Calculated properties

* SiO2 (space group P3121), α-quartz structure, in shear on (10-11) along [-12-10], other stresses relaxed: DFT-PBEsol (remark: the indices depend on the axes' setting, which may be turned 180° about c from the usual one) τ_true at shear strain γ = 1.4% 0.75 GPa, τ_true at shear strain γ = 3.5% 1.86 GPa, τ_true at shear strain γ = 7% 3.67 GPa, τ_true at shear strain γ = 10.5% 5.43 GPa, τ_true at shear strain γ = 14% 7.16 GPa, τ_true at shear strain γ = 17.5% 8.92 GPa
* cubic Ir (space group Fm-3m, cubic), (111)[11-2] shear at a constant hydrostatic pressure of 8 GPa, other stress components relaxed, stress and strain relative to the hydrostatic state: RPBE (remark: past the first instability in r2SCAN) τ_true at shear strain γ = 12.2% 18.6 GPa, τ_true at shear strain γ = 14% 19.3 GPa, τ_true at shear strain γ = 15.2% 19.4 GPa, τ_true at shear strain γ = 17.5% 18.9 GPa, τ_true at shear strain γ = 21% 15.1 GPa
* orthorhombic TiSi2 (space group Fddd, orthorhombic), C54 phase, b < a < c, (001)[110] shear, all other stress components relaxed: RPBE τ_true at shear strain γ = 1.4% 1.08 GPa, τ_true at shear strain γ = 3.5% 2.70 GPa, τ_true at shear strain γ = 7% 5.47 GPa, τ_true at shear strain γ = 10.5% 8.23 GPa, τ_true at shear strain γ = 14% 10.8 GPa, τ_true at shear strain γ = 17.5% 12.9 GPa
* GaAs (space group F-43m, cubic), ordered alloy formed by replacing 1 out of every 8 Ga atoms with Be, neutral Ga7BeAs8 supercell, space group F-43m, (111)[11-2] shear, all other stress components relaxed: RPBE τ_true at shear strain γ = 21% 4.45 GPa, τ_true at shear strain γ = 24.5% 4.85 GPa, τ_true at shear strain γ = 28% 5.16 GPa, τ_true at shear strain γ = 31.5% 5.38 GPa, τ_true at shear strain γ = 35% 5.51 GPa, τ_true at shear strain γ = 38.5% 5.50 GPa
* hexagonal ZrB2 (space group P6/mmm, hexagonal), AlB2-type, (11-20)[0001] shear, other stress components relaxed: RPBE (remark: past the first instability in r2SCAN) τ_true at shear strain γ = 24.5% 44.1 GPa, τ_true at shear strain γ = 28% 45.6 GPa, τ_true at shear strain γ = 31.5% 45.4 GPa, τ_true at shear strain γ = 35% 43.6 GPa
* cubic AlRu (space group Pm-3m, cubic), under (112)[-1-11] shear, all other stress components relaxed: DFT-PBEsol τ_true at shear strain γ = 1.4% 1.37 GPa, τ_true at shear strain γ = 3.5% 3.38 GPa, τ_true at shear strain γ = 7% 6.60 GPa, τ_true at shear strain γ = 10.5% 9.57 GPa, τ_true at shear strain γ = 14% 12.2 GPa, τ_true at shear strain γ = 17.5% 14.3 GPa
* cubic TiSrO3 (space group Pm-3m, cubic), cubic perovskite phase, pure shear stress on the (001) plane in the [100] direction: DFT (r2SCAN) (remark: in r2SCAN the structure is unstable, or nearly so, even before it's strained) τ_true at shear strain γ = 1.4% 1.72 GPa, τ_true at shear strain γ = 3.5% 4.30 GPa, τ_true at shear strain γ = 7% 8.63 GPa, τ_true at shear strain γ = 10.5% 13.0 GPa, τ_true at shear strain γ = 14% 17.5 GPa, τ_true at shear strain γ = 17.5% 21.8 GPa
* hexagonal SiC (space group P63mc, hexagonal), 4H polytype, pure shear stress on the (11-20) plane in the [0001] direction: DFT (r2SCAN) (remark: past the first instability in r2SCAN) τ_true at shear strain γ = 35% 45.5 GPa, τ_true at shear strain γ = 36.5% 46.0 GPa, τ_true at shear strain γ = 38.5% 45.3 GPa
* AlN (space group P63mc), ordered alloy with Zn on 1 of 8 Al sites, wurtzite structure, neutral Al7ZnN8 cell of symmetry P3m1, in shear on (10-10) along [-12-10], other stresses relaxed: DFT-PBEsol (remark: the magnetic moment jumps along the path) τ_true at shear strain γ = 1.4% 1.19 GPa, τ_true at shear strain γ = 3.5% 2.90 GPa, τ_true at shear strain γ = 7% 5.57 GPa, τ_true at shear strain γ = 10.5% 8.52 GPa, τ_true at shear strain γ = 14% 11.1 GPa, τ_true at shear strain γ = 17.5% 13.1 GPa
* hexagonal TaN (space group P-6m2, hexagonal), structure type WC, shear plane (0001), shear direction [1-100], constant 4 GPa confining pressure, otherwise relaxed, stress and strain zeroed after hydrostatic loading: DFT (r2SCAN) τ_true at shear strain γ = 17.5% 30.0 GPa, τ_true at shear strain γ = 19.2% 29.0 GPa, τ_true at shear strain γ = 21% 27.4 GPa
* hexagonal GaN (space group P63mc, hexagonal), wurtzite-type, sheared along [0001] on (10-10) with the remaining stresses relaxed to zero: DFT-PBEsol (remark: past the first instability in r2SCAN) τ_true at shear strain γ = 35% 25.7 GPa, τ_true at shear strain γ = 35.9% 25.7 GPa
* Si (space group Fd-3m, cubic), ordered alloy formed by replacing 1 out of every 32 Si atoms with B, neutral Si31B supercell, space group I-43m, (111)[11-2] shear, all other stress components relaxed: RPBE τ_true at shear strain γ = 35% 7.53 GPa
* hexagonal ZnO (space group P63mc, hexagonal), wurtzite-type, sheared along [-12-10] on (10-11) with the remaining stresses relaxed to zero: DFT-PBEsol τ_true at shear strain γ = 21% 7.06 GPa, τ_true at shear strain γ = 24.5% 7.77 GPa, τ_true at shear strain γ = 26.9% 7.94 GPa, τ_true at shear strain γ = 28% 7.92 GPa, τ_true at shear strain γ = 28.9% 7.84 GPa, τ_true at shear strain γ = 29.8% 7.61 GPa
* cubic AlAs (space group F-43m, cubic), under (111)[1-10] shear, all other stress components relaxed: DFT-PBEsol τ_true at shear strain γ = 21% 5.12 GPa, τ_true at shear strain γ = 24.5% 5.46 GPa, τ_true at shear strain γ = 28% 5.56 GPa, τ_true at shear strain γ = 31.5% 5.49 GPa, τ_true at shear strain γ = 35% 5.17 GPa
* rhombohedral Al2O3 (space group R-3c, rhombohedral), corundum lattice, sheared along [0-111] on the (01-12) plane, remaining stresses kept at zero: RPBE τ_true at shear strain γ = 1.4% 2.37 GPa, τ_true at shear strain γ = 3.5% 5.89 GPa, τ_true at shear strain γ = 7% 11.7 GPa, τ_true at shear strain γ = 10.5% 17.1 GPa, τ_true at shear strain γ = 12.2% 19.6 GPa, τ_true at shear strain γ = 14% 21.7 GPa
* hexagonal Ti (space group P63/mmc, hexagonal), under (0001)[2-1-10] shear, all other stress components relaxed: DFT-PBEsol (remark: in r2SCAN the structure is unstable, or nearly so, even before it's strained; sensitive to the electronic smearing) τ_true at shear strain γ = 1.4% 0.59 GPa, τ_true at shear strain γ = 3.5% 1.45 GPa, τ_true at shear strain γ = 7% 2.78 GPa, τ_true at shear strain γ = 10.5% 3.89 GPa, τ_true at shear strain γ = 14% 4.72 GPa, τ_true at shear strain γ = 17.5% 5.11 GPa
* InP (space group F-43m), ordered alloy with Ga on 1 of 4 In sites, neutral In3GaP4 cell of symmetry P-43m, in shear on (111) along [11-2], other stresses relaxed: RPBE τ_true at shear strain γ = 42% 4.71 GPa, τ_true at shear strain γ = 45.5% 4.51 GPa
* hexagonal Ru (space group P63/mmc, hexagonal), under (0001)[1-100] shear, all other stress components relaxed: DFT-PBEsol τ_true at shear strain γ = 1.4% 2.88 GPa, τ_true at shear strain γ = 3.5% 7.10 GPa, τ_true at shear strain γ = 7% 13.4 GPa, τ_true at shear strain γ = 10.5% 17.5 GPa, τ_true at shear strain γ = 12.2% 18.5 GPa, τ_true at shear strain γ = 14% 18.2 GPa
* cubic C (space group Fd-3m, cubic), under (110)[001] shear, all other stress components relaxed: DFT-PBEsol τ_true at shear strain γ = 19.9% 92.2 GPa, τ_true at shear strain γ = 21% 92.7 GPa, τ_true at shear strain γ = 21.9% 90.3 GPa
* cubic AlNi (space group Pm-3m, cubic), (110)[001] shear at a constant hydrostatic pressure of 8 GPa, other stress components relaxed, stress and strain relative to the hydrostatic state: DFT-PBEsol τ_true at shear strain γ = 1.4% 1.99 GPa, τ_true at shear strain γ = 3.5% 4.96 GPa, τ_true at shear strain γ = 7% 9.65 GPa, τ_true at shear strain γ = 10.5% 13.6 GPa, τ_true at shear strain γ = 14% 16.7 GPa, τ_true at shear strain γ = 17.5% 18.7 GPa
* cubic W (space group Im-3m, cubic), under (112)[11-1] shear, all other stress components relaxed: DFT (r2SCAN) (remark: past the first instability in r2SCAN) τ_true at shear strain γ = 31.5% 27.2 GPa, τ_true at shear strain γ = 35% 28.2 GPa, τ_true at shear strain γ = 38.5% 28.3 GPa, τ_true at shear strain γ = 42% 27.6 GPa
* cubic Rh (space group Fm-3m, cubic), under (110)[001] shear, all other stress components relaxed: DFT (r2SCAN) (remark: run without spin, though a magnetic state lies lower at the highest stress) τ_true at shear strain γ = 1.4% 2.77 GPa, τ_true at shear strain γ = 3.5% 6.88 GPa, τ_true at shear strain γ = 7% 13.4 GPa, τ_true at shear strain γ = 10.5% 19.3 GPa
* tetragonal WSi2 (space group I4/mmm, tetragonal), C11b structure, (010)[100] shear, all other stress components relaxed: DFT (r2SCAN) τ_true at shear strain γ = 1.4% 3.06 GPa, τ_true at shear strain γ = 3.5% 7.58 GPa, τ_true at shear strain γ = 7% 14.8 GPa, τ_true at shear strain γ = 10.5% 21.4 GPa, τ_true at shear strain γ = 14% 27.1 GPa
* CdTe (space group F-43m), in shear on (111) along [11-2], other stresses relaxed: DFT-PBEsol τ_true at shear strain γ = 21% 1.45 GPa, τ_true at shear strain γ = 24.5% 1.56 GPa, τ_true at shear strain γ = 28% 1.64 GPa, τ_true at shear strain γ = 31.5% 1.69 GPa, τ_true at shear strain γ = 35% 1.75 GPa, τ_true at shear strain γ = 38.5% 1.79 GPa
* monoclinic HfO2 (space group P21/c, monoclinic), shear along [010] on (101) with the remaining stresses relaxed, baddeleyite cell with a < b < c and β = 100°: DFT (r2SCAN) τ_true at shear strain γ = 1.4% 1.48 GPa, τ_true at shear strain γ = 3.5% 3.66 GPa, τ_true at shear strain γ = 7% 7.04 GPa, τ_true at shear strain γ = 10.5% 9.89 GPa, τ_true at shear strain γ = 14% 12.0 GPa, τ_true at shear strain γ = 15.8% 12.6 GPa
* cubic Ta (space group Im-3m, cubic), sheared along [-1-11] on (112) with all other stress components relaxed to a constant 2 GPa hydrostatic tension, stress and strain in excess of their hydrostatic values: DFT (r2SCAN) (remark: past the first instability in r2SCAN) τ_true at shear strain γ = 17.5% 5.94 GPa, τ_true at shear strain γ = 19% 5.97 GPa, τ_true at shear strain γ = 21% 5.91 GPa, τ_true at shear strain γ = 24.5% 5.31 GPa
* cubic CeO2 (space group Fm-3m, cubic), fluorite, sheared on the (111) plane in the [11-2] direction, all other stresses relaxed to zero: DFT (r2SCAN) τ_true at shear strain γ = 1.4% 1.23 GPa, τ_true at shear strain γ = 3.5% 3.03 GPa, τ_true at shear strain γ = 7% 5.85 GPa, τ_true at shear strain γ = 10.5% 8.41 GPa, τ_true at shear strain γ = 14% 10.7 GPa, τ_true at shear strain γ = 17.5% 12.6 GPa
* cubic Al2Au (space group Fm-3m, cubic), fluorite, sheared on the (001) plane in the [100] direction, all other stresses relaxed to zero: DFT-PBEsol (remark: the structure may change to another form before the highest stress) τ_true at shear strain γ = 21% 3.76 GPa
* cubic Au (space group Fm-3m, cubic), under (111)[-1-12] shear, all other stress components relaxed: RPBE τ_true at shear strain γ = 1.4% 0.17 GPa, τ_true at shear strain γ = 3.5% 0.47 GPa, τ_true at shear strain γ = 7% 1.02 GPa
* Ge (space group Fd-3m, cubic), ordered alloy formed by replacing 1 out of every 8 Ge atoms with Si, neutral Ge7Si supercell, space group P-43m, (111)[11-2] shear, all other stress components relaxed: DFT (r2SCAN) τ_true at shear strain γ = 1.4% 0.69 GPa, τ_true at shear strain γ = 3.5% 1.65 GPa, τ_true at shear strain γ = 7% 3.08 GPa, τ_true at shear strain γ = 10.5% 4.30 GPa, τ_true at shear strain γ = 14% 5.15 GPa, τ_true at shear strain γ = 17.5% 5.79 GPa
* cubic Pt (space group Fm-3m, cubic), under (111)[1-10] shear, all other stress components relaxed: RPBE (remark: so low a stress is rough, and there may be a later peak; sensitive to the electronic smearing) τ_true at shear strain γ = 1.4% 0.59 GPa, τ_true at shear strain γ = 3.5% 1.25 GPa, τ_true at shear strain γ = 4.4% 1.39 GPa, τ_true at shear strain γ = 5.2% 1.42 GPa, τ_true at shear strain γ = 5.7% 1.40 GPa, τ_true at shear strain γ = 6.1% 1.36 GPa
* cubic CaF2 (space group Fm-3m, cubic), fluorite, sheared on the (111) plane in the [11-2] direction, all other stresses relaxed to zero: RPBE (remark: past the first instability in r2SCAN) τ_true at shear strain γ = 17.5% 4.66 GPa, τ_true at shear strain γ = 19.2% 4.56 GPa, τ_true at shear strain γ = 21% 4.23 GPa